TaScBa2O6 (P4/mmm, No. 123), neutral interstitial hydrogen atom, relative to the pure elements, supercell of 30 atoms by DFT (LDA) (remark: doubtful: it includes the strain energy of another functional's geometry) => defect formation energy 2.56 eV
3C-SiC (F-43m), neutral He interstitial, 54-atom cell, Si-rich by DFT (LDA) (remark: doubtful: it includes the strain energy of another functional's geometry) => defect formation energy 2.51 eV
Cd5S2Se2Te (I-4m2), neutral Cd vacancy (next to 4 S), 30-atom cell, from the pure elements by PET-OMat-S (machine-learned potential) => defect formation energy 3.61 eV
stishovite (SiO2), neutral missing oxygen atom, 24-atom host supercell, Si-rich regime by DFT-PBEsol => defect formation energy 2.32 eV
In7Pt3 (Im-3m, No. 229), neutral missing indium atom (7-fold site), 40-atom host supercell, In-rich regime by MS2 (remark: doubtful: it includes the strain energy of another functional's geometry) => defect formation energy 1.89 eV
ordered AlP0.5As0.5 (P3m1, No. 156), neutral missing arsenic atom (site 3 of 3), relative to the pure elements, supercell of 48 atoms by DFT-PBEsol => defect formation energy 3.66 eV
Cd8Se7Te (P1), neutral Cd vacancy (site 7 of 8), 32-atom cell, from the pure elements by PET-OMat-S (machine-learned potential) => defect formation energy 3.03 eV
LiSbBr4 (R-3m), neutral Br vacancy (next to 3 Li), 24-atom cell, from the pure elements by PBEsol+D3(BJ) (remark: doubtful: it includes the strain energy of another functional's geometry) => defect formation energy -2.11 eV
LaYAl2O6 (R32), neutral Y-on-La antisite, 40-atom cell, from the pure elements by DFT-PBE => defect formation energy 0.02 eV
PtRu5 (P-6m2, No. 187), neutral missing ruthenium atom (site 3 of 3), 24-atom supercell at +1.5% equibiaxial strain parallel to (0001), Ru-rich growth conditions by DFT-PBEsol (remark: doubtful: it includes the strain energy of another functional's geometry) => defect formation energy 3.76 eV
InSc2YN4 (C2/m, No. 12), neutral missing nitrogen atom (next to 2 In, 3 Sc and 1 Y), relative to the pure elements, supercell of 32 atoms by optB88-vdW (remark: doubtful: it includes the strain energy of another functional's geometry) => defect formation energy 3.11 eV
NbVO4 (P21/c, No. 14), neutral missing oxygen atom (next to 2 Nb and 1 V), relative to the pure elements, supercell of 36 atoms by WC (remark: doubtful: it includes the strain energy of another functional's geometry) => defect formation energy 6.01 eV